Fe/Rh(110) (single adatom) | transition-state theory on r²SCAN+rVV10 with PBEsol's prefactor (remark: this method missed its lab check on barriers; the slab's magnetism may be an artefact) | rate per path of hopping in the easiest direction (25 °C) 63000 s⁻¹ | rate per path of hopping in the easiest direction (100 °C) 2.1e+06 s⁻¹ | rate per path of hopping in the easiest direction (250 °C) 1.2e+08 s⁻¹ | rate per path of hopping in the easiest direction (400 °C) 1.1e+09 s⁻¹
Nb5B6 (space group Cmmm), with the a axis shorter than b | RPBE + Boltzmann transport (remark: the same calculation in r2SCAN missed its lab check) | phonon-limited resistivity at 373 K (along a) 15.7 μΩ cm | phonon-limited resistivity at 373 K (along b) 17.5 μΩ cm | phonon-limited resistivity at 373 K (along c) 19.9 μΩ cm | phonon-limited resistivity at 373 K (averaged over directions) 17.5 μΩ cm
bare θ-TaN(0001), ending in Ta, ordered monolayer of the carboxylic acid C5H10O2 (R-COOH → RCOO* + ½ H2, R = butyl), 2-molecule cell, 5.38 molecules/nm² | r²SCAN+rVV10 on rev-vdW-DF2 geometries (remark: not checked against measurements) | work function of the uncoated surface 5.24 eV
clean InAs(110), reaction Sn (adatom) + In (top layer) → Sn (top layer) + In (adatom) (incorporation of an adatom), 1.57 nm² cell | HSE06-D3(BJ)//r²SCAN+rVV10 (remark: not checked against measurements) | incorporation energy (negative if favourable) -0.50 eV
a-In–Ga–Zn–O with cation ratio In:Ga:Zn = 3:2:1, Zn atom (bonded to 4 O; 3.56 Å from the defect) at an O vacancy (charge 0; the missing O was bonded to 3 In and 1 Zn; nearest metals In at 1.9 Å, Zn at 1.9 Å, In at 2.1 Å, In at 3.2 Å and Zn at 3.5 Å) | LAK on r²SCAN geometries (remark: such values missed their lab check; a learned potential made the glass; it may ionize in a larger cell) | quadrupole coupling C_Q of ⁶⁷Zn -20.1 MHz
amorphous In-Zn oxide (In:Zn = 1:5), Zn atom (bonded to 4 O; 3.70 Å from the defect) at an O vacancy holding two H (charge 0; as two H on metals; the missing O was bonded to 4 Zn; nearest metals Zn at 1.7 Å, Zn at 2.0 Å, Zn at 2.1 Å, Zn at 2.6 Å and In at 3.1 Å) | r2SCAN meta-GGA (remark: such values missed their lab check; a learned potential made the glass) | quadrupole coupling C_Q of ⁶⁷Zn 16.0 MHz | field-gradient asymmetry η 0.74
Si–N bond cleavage in Si(NHSiH₃)F₂-NHSiH₃ (a silicon nitride cluster model) by OH⁻ with N(CH₃)₄⁺ in aqueous solution, microsolvated by 3 additional H2O, c(preassociated etchant) = 1 mol/L, associative path | ωB97M-V/C-PCM//B3LYP-D4 (remark: this method missed its lab check) | Gibbs energy of the reactant complex relative to the separated reactants (25 °C) 16.5 kJ/mol | Gibbs energy of the first intermediate relative to the separated reactants (adduct, 25 °C) -60.9 kJ/mol | Gibbs energy of the second transition state relative to the separated reactants (H transfer, 25 °C) -6.7 kJ/mol | Gibbs energy of the second intermediate relative to the separated reactants (adduct, 25 °C) -14.2 kJ/mol | Gibbs energy of the product complex relative to the separated reactants (25 °C) -88.7 kJ/mol
an extra Rh atom in amorphous TeO2, charge 0, mean over cells' lowest sites | r²SCAN+rVV10 on r²SCAN geometries (remark: not checked against measurements; a learned potential made the glass) | solution energy (against bulk Rh) 1.17 eV | solution energy (against a free Rh atom) -4.62 eV
reaction SiH3N(CH3)2* → N(CH3)2* + SiH3* on Si-terminated IrSi(011) (axes b < a < c) precovered with 19.1 Ir per nm², slab area 1.57 × 10⁻¹⁴ cm² per cell | rev-vdW-DF2 (remark: this method missed its lab check on clean surfaces' barriers; it may split as it lands; only an estimate, as no saddle converged; a reactant or product has no intact minimum; further bonds break past the saddle) | activation barrier from the adsorbed reactant 0.09 eV
α-cristobalite SiO2(101) with 4.9 single silanols per nm², adsorbed product of the step O-H* + VO(OiPr)3 → O-V(OH)(OiPr)3*, coverage 0.61 per nm² | r²SCAN on r²SCAN+rVV10 geometries (remark: the product may have lower forms) | shift of the vacuum level by the adsorbate (relative to the adsorbate-free surface) -0.72 eV
HfZrO₄ (HZO) (space group No. 7), Sc_Hf–La_Zr center, ordered alloy, lowest-energy configuration for each charge state | HSE06 hybrid DFT (remark: the pair may not be bound; not checked against measurements) | lowest principal value of the elastic dipole (positive if it expands the crystal) (charge -2, Fermi level at the valence band top) 13.1 eV | middle principal value of the elastic dipole (positive if it expands the crystal) (charge -2, Fermi level at the valence band top) 20.3 eV | highest principal value of the elastic dipole (positive if it expands the crystal) (charge -2, Fermi level at the valence band top) 27.0 eV
monoclinic (P21/c) HfO2 with La on 6.25% of the cation sites and P on 6.25% of the cation sites, stress-free, one quasi-random Hf28La2P2O64 cell | r²SCAN+rVV10 (remark: not checked against measurements) | mean optical permittivity 4.43
4H-silicon carbide, O_C–Ge_Si center, 4H polytype, charge +1, spin 1/2, on the hexagonal site of C and the quasi-cubic site of Si, about Cs symmetry, nucleus: Si with 4 C at 1.87 to 1.89 Å, 2.96 Å from the atom with the most spin, mean of 2 alike | r²SCAN on HSE06 geometries | net spin on the atom (in its Voronoi cell) 0.024 electrons
Ru(CO)5 adsorbed on Ru(0001) precovered with 7.5 CO per nm², 1.59 nm² cell | rev-vdW-DF2 (remark: this method missed its lab check on clean surfaces; a ligand is bound by another atom than usual; an adsorbed state may be short-lived) | adsorption energy (negative if bound) -3.59 eV
SiO₂/Si(001) (model 2), Si dangling bond (backed by three Si, a centre of the Pb family) near the interface, 1.1 Å into the Si from interface 1, total charge 0, reaction: Si-H → bare Si + H in a nearby bond | r2SCAN meta-GGA (remark: one path at one site in one model; only H's modes are counted; the same calculation in HSE06 missed its lab check) | zero-point correction to the forward barrier (with hydrogen) -0.065 eV | zero-point correction to the forward barrier (with deuterium) -0.046 eV | zero-point correction to the reverse barrier (with hydrogen) -0.053 eV | zero-point correction to the reverse barrier (with deuterium) -0.037 eV | zero-point correction to the reaction energy (with hydrogen) -0.012 eV | zero-point correction to the reaction energy (with deuterium) -0.008 eV
single Sr atom on free-standing monolayer 1H-MoTe₂ with one Te of the top layer substituted by O, at the top of the penetration barrier | r²SCAN+rVV10 | height above the sheet's mid-plane -3.70 Å | Bader charge of Sr 1.46 e | Hirshfeld moment of Sr 0.00 μB | net spin moment 0.0 μB | shortest Sr-Te distance 2.92 Å | deformation energy of the sheet 4.88 eV